Within PBEsol ΔSCF on r2SCAN+rVV10 geometries, a surface W atom (bonded to 10 W, and to N of the adsorbate; 0.2 Å above the adsorbate-free surface's top heavy atom; one of 3 alike) beside intact adsorbed Ti(NMe2)4 on clean W(110) (coverage = 0.88/nm2) (remark: its lab check passed, but had no case like this; at best metastable, as a reacted form is lower) is found to have a binding energy of the W 4f7/2 photoemission line (zero at the Fermi level, calibrated using one measured line) of 31.30 eV and a W 4f7/2 binding energy shift relative to the substrate peak of -0.09 eV.